Simulation summary

WC gives Rb2Te5 in C2/m, No. 12 (remark: doubtful: it includes the strain energy of another functional's geometry) a formation energy of -0.55 eV atom⁻¹.

PBEsol gives BaSrAg2P2 in P-3m1 (-3.6% biaxial strain in the (0001) plane, other dimensions held) (remark: without LO-TO splitting) a highest optical phonon frequency at Γ of 300 cm⁻¹.

LDA gives ReWCr10 in C2/m, No. 12 (remark: doubtful: the run may have ended in a false, metastable or unconverged electronic or spin state) a net magnetization of 0.00 Bohr magnetons per atom.

MACE-MPA-0 (machine-learned potential) predicts that YNiInSi2 in I-4m2 has an incompressibility of 101 GPa.

MS1 gives Ga5AlP4Sb2 in Pmm2, No. 25 ((001)-plane biaxial strain: -0.75%) a calculated band gap of 0.63 eV.

optB88-vdW predicts that InCrO2 in R-3m, No. 166 has a D(E) averaged from about 0.2 eV below to about 0.2 eV above E_F of 0.219 states/eV per atom, a Fermi velocity averaged over the Fermi surface of 2.074 10⁵ m/s and a max. atomic spin moment m_s of 2.819 μ_B.

PBEsol gives ordered Hf0.25Zr0.75Zn in Im-3m, No. 229 a min. optical phonon freq. at Γ (imag. as negative) of 59.51 cm⁻¹.

MACE-MPA-0 (machine-learned potential) gives TaSnSe2 in P-6m2, No. 187 (-2.25% [1-100] uniaxial strain, lateral dimensions fixed) (remark: without LO-TO splitting) a highest optical phonon frequency at Γ of 257 cm⁻¹.

PBEsol predicts that Rb2ScInI4Br2 in P-1, No. 2 (remark: doubtful) has a directional harmonic mean hole mass ⟨1/m_h*⟩⁻¹ of 0.710 mₑ.

PET-OMAD-S+D3(BJ) (machine-learned potential) predicts that BaSeS in Cmcm, No. 63 (remark: without LO-TO splitting) has a highest optical phonon frequency at Γ of 357 cm⁻¹.

r2SCAN0 gives ordered Hf0.5Ti0.5SiS4 in I-4m2, No. 119 (remark: doubtful: it includes the strain energy of another functional's geometry) an alloy formation enthalpy from the I41/amd parent compounds HfSiS4 and TiSiS4 of 7.873 meV atom⁻¹.

GFN1-xTB (tight binding) gives ordered Ga0.2Al0.8As0.8Sb0.2 in I-4m2, No. 119 a min. optical phonon freq. at Γ (imag. as negative) of -31.34 cm⁻¹.